Computed values

| formula | symmetry | case | theory | remark | result |
|---|---|---|---|---|---|
| Ga1 Li1 Mo2 O8 | #2 | under biaxial strain of -3.6% in the (010) plane | r2SCAN+SOC | - | hole mass (harmonic mean over directions) 5.171 m_e |
| C2 Ge1 Pb1 | #115 | +2% uniaxial strain parallel to [110] | PBEsol | - | lowest optical phonon at the zone centre (negative if imaginary) 134.5 cm⁻¹ |
| O8 Si3 Ti1 | #156 | under biaxial strain of +4.5% in the (101̄0) plane | GLLB-SC | - | hole mass (harmonic mean over directions) 1.676 m_e |
| O7 P1 Sc3 | #160 | - | PBEsol | - | volume 13.0 Å³/atom |
| Ga1 N5 Sc3 Y1 | #160 | - | PBEsol | doubtful: the gap is so narrow that the bands may be inverted | hole mass (harmonic mean over directions) 0.601 m_e |
| O6 Pb2 Sn1 Ti1 | #160 | - | PBE | - | volume 13.5 Å³/atom |
| Al3 Ga1 N4 | #6 | under biaxial strain of +2.25% in the (001) plane | PBEsol | without LO-TO splitting | highest zone-center phonon frequency 704 cm-1 |
| ZrMo5N6 | C2/m | - | r2SCAN | - | volume 10.4 Å³/atom |
| Cd1 O6 Zn5 | #8 | -1% uniaxial strain parallel to [100] | PET-OMAD-S (machine-learned potential) | - | energy relative to the unstrained cell 0.401 meV/atom; uniaxial stress, positive in tension -0.982 GPa |
| S1 Se1 Zn2 | #156 | under biaxial strain of +2% in the (0001) plane, other dimensions fixed | Stillinger-Weber (force field) | - | energy relative to the unstrained cell 9.415 meV/atom; mean in-plane stress, positive in tension 3.401 GPa |
| Hf1 O6 Zn2 Zr1 | #225 | - | SevenNet-l3i5 (machine-learned potential) | without LO-TO splitting | highest zone-center phonon frequency 912 cm-1 |
| Ga2Te2ClI | - | sheet | PBEsol | doubtful | electron affinity 4.35 eV |